compound  symmetry  theory  result
C14H10Ag2N2O9  #15  r2SCAN+rVV10  silver 4d occupation number per atom 9.8; barycentre of the filled part of the Ag 4d band referenced to the valence band edge Ev -1.74 eV; carbon 2p occupation number per atom 2.6; barycentre of the filled part of the C 2p band referenced to the valence band edge Ev -4.75 eV; oxygen 2p occupation number per atom 4.6; barycentre of the filled part of the O 2p band referenced to the valence band edge Ev -3.57 eV
As2Fr2MnNa  #72  r2SCAN+rVV10  manganese 3d occupation number per atom 5.4; centroid of the occupied Mn 3d PDOS (EF = 0) -3.17 eV; arsenic 4s occupation number per atom 1.8; centroid of the occupied As 4s PDOS (EF = 0) -10.14 eV; arsenic 4p occupation number per atom 4.5; centroid of the occupied As 4p PDOS (EF = 0) -1.84 eV
Y2Ir3CuSi4  P-4m2  r²SCAN  imaginary part of the interband dielectric function at 0.5 eV 67; imaginary part of the interband dielectric function at 0.75 eV 65; imaginary part of the interband dielectric function at 1 eV 43; imaginary part of the interband dielectric function at 1.25 eV 30; imaginary part of the interband dielectric function at 1.5 eV 24; imaginary part of the interband dielectric function at 2 eV 10
F5O7V6  #5  r2SCAN+U  Bader volume averaged over V sites 7.9 Å³; Bader volume averaged over O sites 12.6 Å³; Bader volume averaged over F sites 11.5 Å³